r2SCAN run on Ag2IrGa (P21/m) finished: formation enthalpy = -0.20 eV atom⁻¹
r2SCAN run on LiCuMn3Se4 (#156) finished: formation enthalpy = -0.87 eV atom⁻¹
r2SCAN+rVV10 run on Bi2Ge2Se5 (#164) finished: formation enthalpy = -0.31 eV atom⁻¹
r2SCAN+U run on Cu3NiO6 (P1) finished: formation enthalpy = -0.68 eV atom⁻¹
r2SCAN+rVV10 run on InAlBi2 (I-42d) finished: formation enthalpy = -0.01 eV atom⁻¹
r2SCAN+rVV10 run on Si2Sb3 (#187) finished: formation enthalpy = 0.33 eV atom⁻¹
r2SCAN+rVV10 run on Sn4As2Se (#166) finished: formation enthalpy = -0.13 eV atom⁻¹
r2SCAN run on Ba4CuInBi4 (Pm) finished: formation enthalpy = -0.88 eV atom⁻¹
r2SCAN run on Li8Fe7CoAs8 (#115) finished: formation enthalpy = -0.49 eV atom⁻¹
r2SCAN run on SrCaMoO5 (#14) finished: formation enthalpy = -2.82 eV atom⁻¹
r2SCAN run on Ge2N (#2) finished: formation enthalpy = -0.01 eV atom⁻¹
r2SCAN+rVV10 run on InAlNbTe5 (P21) finished: formation enthalpy = -0.47 eV atom⁻¹
r2SCAN+rVV10 run on SnMo3SiN5 (#162) finished: formation enthalpy = -0.62 eV atom⁻¹
HSE06 run on CaCuO2 (#12) finished: formation enthalpy = -1.74 eV atom⁻¹
r2SCAN run on Y4B (Pmma) finished: formation enthalpy = -0.16 eV atom⁻¹
r2SCAN run on KYGe (#62) finished: formation enthalpy = -0.48 eV atom⁻¹
r2SCAN run on PdHf2O5 (#2) finished: formation enthalpy = -2.92 eV atom⁻¹
r2SCAN run on Pa2CrSi2 (#55), spin polarisation off finished: formation enthalpy = -0.37 eV atom⁻¹
r2SCAN+rVV10 run on GaSb3O6 (#14) finished: formation enthalpy = -1.61 eV atom⁻¹
r2SCAN run on SrTa3O4 (I4/mcm) finished: formation enthalpy = -2.19 eV atom⁻¹
r2SCAN run on Sr2TaP2 (#12) finished: formation enthalpy = -0.91 eV atom⁻¹
r2SCAN run on ZrTiCu2Al2 (#122) finished: formation enthalpy = -0.28 eV atom⁻¹
r2SCAN+U run on ZnO2 (Pa-3) finished: formation enthalpy = -0.99 eV atom⁻¹ [experiment: formation enthalpy -300 kJ/mol]
r2SCAN run on CrGe4 (#51) finished: formation enthalpy = 0.05 eV atom⁻¹